DFT results

titanium nitride [No. 225] (relaxed [111] tensile loading at a fixed hydrostatic pressure of 8 GPa, with the pressurized crystal as the stress and strain reference) was studied in r2SCAN, where its dilatation at 1% applied strain in tension equals 0.5 %, its dilatation at 2.5% applied strain in tension equals 1.2 %, its dilatation at 5% applied strain in tension equals 2.5 %, its dilatation at 7.5% applied strain in tension equals 3.8 %, its dilatation at 10% applied strain in tension equals 5.3 % and its dilatation at 12.5% applied strain in tension equals 6.8 %.